DFT results

compound; case; method; remark; ⁴⁷Ti quadrupolar coupling constant [MHz]
tetragonal SrTiO3; substitutional Pd impurity at the Ti site (Pd_Ti), charge -2, spin 1, about Ci symmetry, nucleus: Ti with 6 O at 1.80 to 2.02 Å, 3.9 Å from the atom with the most spin, mean of 4 alike; DD-PBE0 on HSE06 geometries; "not checked against measurements; some of the distortion may be the host's own"; -28.1